Computed values

When the reaction Hacac → acac* + H* (by O-H scission; Hacac = acetylacetone (enol)) on bare Co(0001) (0.84 nm² cell, gas at 10 Pa) is calculated with transition-state theory on r²SCAN+rVV10 (remark: this method missed its lab check on sticking probabilities; assumes that the H is carried off; with estimated vibrations), the log10 of the site-normalized net reaction rate in s⁻¹ at 150 °C, with competing channels neglected is 4.4, the log10 of the site-normalized net reaction rate in s⁻¹ at 250 °C, with competing channels neglected is 4.3, the log10 of the site-normalized net reaction rate in s⁻¹ at 350 °C, with competing channels neglected is 4.1 and the log10 of the site-normalized net reaction rate in s⁻¹ at 450 °C, with competing channels neglected is 3.6.